crystal; symmetry; system; functional; remark; electron effective mass [m_e]
AlB4Ca2Ga3O14; R3; -; PBEsol; -; 0.61
Hf4S4Se6Zr; Cm; -; optB88-vdW; doubtful; 0.59
CsK2Au3C6; C2/m; -; GAM; doubtful; 0.45
AlF5HLu; I4mm; -; r²SCAN; -; 2.53
HfS2; R-3m; -; r²SCAN+D3(BJ); -; 0.55
Al4As4GaSb; Cm; -; r²SCAN; -; 0.11
Cu2HfSSe2; P2_1/m; -; PBEsol; doubtful: the gap is so narrow that the bands may be inverted; 0.87
TaV5N10; Cm; -; r²SCAN; doubtful; 1.20
Bi2SbScSe6; Cm; two-dimensional crystal, 1 layer; HSE06+D3; -; 0.21
Ga2STe; P-3m1; two-dimensional crystal, 1 layer; LDA; -; 0.19
HgSe4Zn3; P3m1; -; r²SCAN+SOC; -; 0.08
Rb2MgSnTe4; I-42m; -; SCAN; -; 0.44